DFT results

crystal & symmetry & system & experiment & method & remark & result \\
\hline
Sb2Se2Te & - & sheet, -1.5% biaxial strain in its plane & - & MACE-MPA-0 (machine-learned potential) & - & lowest optical-branch frequency at the BZ center (negative for an imaginary mode) 46.87 cm^-1 \\
Ba2ZnTeO6 & Fm-3m, #225 & -1% biaxial strain in the (001) plane & - & PET-OMAD-S (machine-learned potential) & - & lowest optical-branch frequency at the BZ center (negative for an imaginary mode) 56.79 cm^-1 \\
WMo2Si6 & C222 & - & - & PBE & - & lowest optical-branch frequency at the BZ center (negative for an imaginary mode) 168.3 cm^-1 \\
Al3P2As & Cc, #9 & - & - & GFN1-xTB (tight binding) & - & lowest optical-branch frequency at the BZ center (negative for an imaginary mode) 72.50 cm^-1 \\
Ge3Si & P3m1, #156 & +2.4% biaxial strain in the (0001) plane, other dimensions held & - & Tersoff (force field) & - & lowest optical-branch frequency at the BZ center (negative for an imaginary mode) 77.21 cm^-1 \\
2H-CuGaO2 & P63/mmc, #194 & +1.6% biaxial strain in the (0001) plane & - & PBE & - & lowest optical-branch frequency at the BZ center (negative for an imaginary mode) 46.71 cm^-1 \\
zinc-blende CdTe & - & +1% uniaxial strain along [001] & - & r2SCAN & - & lowest optical-branch frequency at the BZ center (negative for an imaginary mode) 135.9 cm^-1 \\
PbSrCrBiSe6 & F-43m, #216 & - & - & SevenNet-l3i5 (machine-learned potential) & - & lowest optical-branch frequency at the BZ center (negative for an imaginary mode) -96.22 cm^-1 \\
xenotime YPO4 & - & - & - & PBEsol & - & lowest optical-branch frequency at the BZ center (negative for an imaginary mode) 111.4 cm^-1 \\
NiCuAl2 & P4/mmm & +3.6% biaxial strain in the (001) plane, other dimensions held & - & PW91 & - & lowest optical-branch frequency at the BZ center (negative for an imaginary mode) 119.5 cm^-1 \\
Al8P7As & R3, #146 & - & - & GFN1-xTB (tight binding) & - & lowest optical-branch frequency at the BZ center (negative for an imaginary mode) 84.09 cm^-1 \\
Hf2GeO6 & Immm, #71 & - & - & PBEsol & - & lowest optical-branch frequency at the BZ center (negative for an imaginary mode) -289.5 cm^-1 \\
cubic perovskite SrNbO3 & Pm-3m, #221 & at 5 GPa & - & PBE & doubtful & lowest optical-branch frequency at the BZ center (negative for an imaginary mode) 97.77 cm^-1 \\
willemite-II Si3N4 & - & +2% biaxial strain in the (001) plane & unstrained Si3N4 (phase not stated): electronic permittivity = 4 & PBE & - & lowest optical-branch frequency at the BZ center (negative for an imaginary mode) 270.5 cm^-1; mean high-frequency relative permittivity 4.751 \\
PbSn & I-4m2 & - & - & r2SCAN & - & lowest optical-branch frequency at the BZ center (negative for an imaginary mode) 32.96 cm^-1 \\
ThPtSn & F-43m & - & - & PBEsol & - & lowest optical-branch frequency at the BZ center (negative for an imaginary mode) 113.1 cm^-1; birefringence (n_e − n_o) 0.000 \\